[DFT (r2SCAN)] interfacial S in the Ru(0001)/N-TiN(111) coincidence interface (N-terminated TiN), one impurity atom per 1.01 nm², near-coincidence match of 16:13 surface cells, in-plane rotation 13.9°, misfit accommodated by straining TiN 0.3% and 0.3% (remark: not checked against measurements; an idealized interface, with no sites tried inside the TiN): surface segregation energy, substitutional solute in bulk Ru to the Ru fracture surface, negative if bound = -4.74 eV